* orthorhombic Ag2YGdSe4 [Cmm2, orthorhombic]: DFT (r2SCAN) distance to the next valence band of its spin 0.38 eV
* NiSbBO5 [C2/c]: r2SCAN+U distance to the next valence band of its spin 0.27 eV
* tetragonal Be2Eu2GeO7 [P-421m, tetragonal]: DFT (r2SCAN) distance to the next valence band of its spin 0.00 eV
* trigonal RhCoAcO6 [P312, trigonal]: r2SCAN+U distance to the next valence band of its spin 0.09 eV
* trigonal IrMnPbO6 [P-31c, trigonal]: r2SCAN+U distance to the next valence band of its spin 0.74 eV
* tetragonal PaK2F6 [P42/mnm, tetragonal]: DFT (r2SCAN) distance to the next valence band of its spin 0.00 eV
* orthorhombic PbCrO4B [Pnma, orthorhombic]: r2SCAN+U distance to the next valence band of its spin 0.63 eV
* monoclinic MgCuP2O7 [P21/c, monoclinic]: DFT (r2SCAN) distance to the next valence band of its spin 0.00 eV
* orthorhombic CoRaO2Cl [Cmcm, orthorhombic]: r2SCAN+U distance to the next valence band of its spin 0.68 eV
* trigonal Mo2Ba2F11 [P32, trigonal]: r2SCAN+U distance to the next valence band of its spin 0.00 eV, distance to the valence top of the other spin 1.82 eV
* rhombohedral VCaO2 [R-3m, rhombohedral]: r2SCAN+U distance to the next valence band of its spin 0.00 eV
* BaLaCuCmO5 [Cmmm]: DFT (r2SCAN) distance to the next valence band of its spin 0.21 eV